{"formula": "ZnAs", "sg": "P-1", "case": "evaluated at temperature T = 300 K", "xc": "DFT-r2SCAN", "frequency below which heat is carried (50%) [cm-1]": 47, "frequency below which heat is carried (90%) [cm-1]": 126}
{"formula": "RuGa3", "sg": "P42/mnm", "case": "evaluated at temperature T = 300 K", "xc": "DFT-r2SCAN", "frequency below which heat is carried (50%) [cm-1]": 50, "frequency below which heat is carried (90%) [cm-1]": 167}
{"formula": "MgZn2(AsO4)2", "sg": "P21/c", "case": "at 300 K", "xc": "DFT-r2SCAN", "frequency below which heat is carried (50%) [cm-1]": 50, "frequency below which heat is carried (90%) [cm-1]": 194}
{"formula": "Ba2Cu2NiF12", "sg": "P-1", "case": "evaluated at temperature T = 300 K", "xc": "r2SCAN+U", "frequency below which heat is carried (50%) [cm-1]": 43, "frequency below which heat is carried (90%) [cm-1]": 181}
{"formula": "cubic perovskite BaSnO3", "case": "evaluated at temperature T = 300 K", "xc": "DFT-r2SCAN", "frequency below which heat is carried (50%) [cm-1]": 90, "frequency below which heat is carried (90%) [cm-1]": 263}
{"formula": "Ba2VN3", "sg": "Cmce", "case": "evaluated at temperature T = 300 K", "xc": "DFT-r2SCAN", "frequency below which heat is carried (50%) [cm-1]": 55, "frequency below which heat is carried (90%) [cm-1]": 391}
{"formula": "TiTaC2", "sg": "P4/mmm", "case": "at 300 K", "xc": "DFT-r2SCAN", "frequency below which heat is carried (50%) [cm-1]": 100, "frequency below which heat is carried (90%) [cm-1]": 206}
{"formula": "Ge2Se3", "sg": "R-3m", "case": "at 600 K", "xc": "r2SCAN+rVV10", "frequency below which heat is carried (50%) [cm-1]": 52, "frequency below which heat is carried (90%) [cm-1]": 113}
{"formula": "ZnGaAlO4", "sg": "Imma", "case": "evaluated at temperature T = 600 K", "xc": "DFT-r2SCAN", "frequency below which heat is carried (50%) [cm-1]": 83, "frequency below which heat is carried (90%) [cm-1]": 259}
{"formula": "Ta2Ir2GaSb", "sg": "I-42d", "case": "evaluated at temperature T = 300 K", "xc": "DFT-r2SCAN", "frequency below which heat is carried (50%) [cm-1]": 68, "frequency below which heat is carried (90%) [cm-1]": 136}
{"formula": "Hf3Ge", "sg": "P42/n", "case": "evaluated at temperature T = 600 K", "xc": "DFT-r2SCAN", "frequency below which heat is carried (50%) [cm-1]": 37, "frequency below which heat is carried (90%) [cm-1]": 94}
{"formula": "MnFeS2", "sg": "P-4m2", "case": "evaluated at temperature T = 300 K", "xc": "r2SCAN+rVV10", "frequency below which heat is carried (50%) [cm-1]": 55, "frequency below which heat is carried (90%) [cm-1]": 138}
{"formula": "Ag2MgGeSe4", "sg": "I-4", "case": "at 300 K", "xc": "r2SCAN+rVV10", "frequency below which heat is carried (50%) [cm-1]": 34, "frequency below which heat is carried (90%) [cm-1]": 103}
{"formula": "ordered CuInSe0.5S1.5", "sg": "C2", "case": "evaluated at temperature T = 300 K", "xc": "DFT-r2SCAN", "frequency below which heat is carried (50%) [cm-1]": 29, "frequency below which heat is carried (90%) [cm-1]": 56}
{"formula": "orthorhombic LaFeO3", "sg": "Pnma", "case": "evaluated at temperature T = 600 K", "xc": "r2SCAN+U", "frequency below which heat is carried (50%) [cm-1]": 58, "frequency below which heat is carried (90%) [cm-1]": 287}
{"formula": "SrLaFeSnO6", "sg": "Pc", "case": "evaluated at temperature T = 300 K", "xc": "r2SCAN+U", "frequency below which heat is carried (50%) [cm-1]": 52, "frequency below which heat is carried (90%) [cm-1]": 185}
{"formula": "AuAsSe", "sg": "Cm", "case": "evaluated at temperature T = 600 K", "xc": "r2SCAN+rVV10", "frequency below which heat is carried (50%) [cm-1]": 45, "frequency below which heat is carried (90%) [cm-1]": 76}
{"formula": "Li2SrSiO4", "sg": "P3121", "case": "at 300 K", "xc": "DFT-r2SCAN", "frequency below which heat is carried (50%) [cm-1]": 65, "frequency below which heat is carried (90%) [cm-1]": 186}
{"formula": "GdTa3O9", "sg": "C2/m", "case": "evaluated at temperature T = 300 K", "xc": "DFT-r2SCAN", "frequency below which heat is carried (50%) [cm-1]": 63, "frequency below which heat is carried (90%) [cm-1]": 237}
{"formula": "bulk Janus 3R-MoSeS", "case": "evaluated at temperature T = 300 K", "xc": "r2SCAN+rVV10", "frequency below which heat is carried (50%) [cm-1]": 81, "frequency below which heat is carried (90%) [cm-1]": 142}
{"formula": "CsYbS2", "sg": "P63/mmc", "case": "evaluated at temperature T = 600 K", "xc": "r2SCAN+rVV10", "frequency below which heat is carried (50%) [cm-1]": 58, "frequency below which heat is carried (90%) [cm-1]": 100}
{"formula": "ordered SrSe0.8S0.2", "sg": "I4/mmm", "case": "evaluated at temperature T = 300 K", "xc": "r2SCAN+rVV10", "frequency below which heat is carried (50%) [cm-1]": 68, "frequency below which heat is carried (90%) [cm-1]": 123}
{"formula": "Mg2InSbO6", "sg": "R3", "case": "at 600 K", "xc": "DFT-r2SCAN", "frequency below which heat is carried (50%) [cm-1]": 72, "frequency below which heat is carried (90%) [cm-1]": 144}
{"formula": "wurtzite CdSe", "sg": "P63mc", "case": "at 300 K", "xc": "r2SCAN+rVV10", "frequency below which heat is carried (50%) [cm-1]": 31, "frequency below which heat is carried (90%) [cm-1]": 80}